When ZnFe3S4 (space group P-43m) is calculated with DFT (r2SCAN) (remark: not the ground state; doubtful), the formation energy is -0.02 eV/atom.
When CoMn₂Si (space group F4̄3m) is calculated with SOGGA, the formation energy is -0.47 eV/atom.
When EuLaPd2As2 (space group P-3m1) is calculated with PET-OMat-S (machine-learned potential), the formation energy is -1.16 eV/atom.
We ran SevenNet-0 (machine-learned potential) on Sr4PbO5 (space group I4) and found that its formation energy is -2.42 eV/atom.